Computed values

## Ba2ZnBi2 (Ibam), C on Bi's site
r2SCAN+rVV10 with HSE06 band edges results
remark: further charges may be stable
(+1/-1) CTL above the VBM: 0.06 eV
(+1/-1) CTL below the CBM: 0.49 eV

## diamond-cubic Ge (Fd-3m), As on Ge's site next to P on Ge's site
hybrid DFT (HSE06) results
(+2/+1) CTL above the VBM: 0.24 eV
(+2/+1) CTL below the CBM: 0.50 eV
(+1/0) CTL above the VBM: 0.35 eV
(+1/0) CTL below the CBM: 0.40 eV